Computed values

a 5-layer stack of MoSe2 in AbA CaC BcB CaC AbA stacking, sites lettered from the bottom, anions in capitals | HSE06 on r²SCAN+rVV10 geometries (remark: not checked against measurements) | avg. ESP at layer 2 atoms minus avg. ESP at layer 1 atoms (bottom-up numbering): 54.4 mV | avg. ESP at layer 3 atoms minus avg. ESP at layer 2 atoms (bottom-up numbering): 46.7 mV | avg. ESP at layer 4 atoms minus avg. ESP at layer 3 atoms (bottom-up numbering): -46.7 mV | avg. ESP at layer 5 atoms minus avg. ESP at layer 4 atoms (bottom-up numbering): -54.4 mV